When tetragonal ZnAu2Pt (I-4m2, no. 119) is calculated with vdW-DF, the near-Fermi-level density of states (DOS, window half-width ≈ 0.4 eV) is 0.252 states/eV per atom.

We ran r2SCAN on Sn3SbBi3 (P-1) and found that its near-Fermi-level density of states (DOS, window half-width ≈ 0.4 eV) is 0.514 states/eV per atom.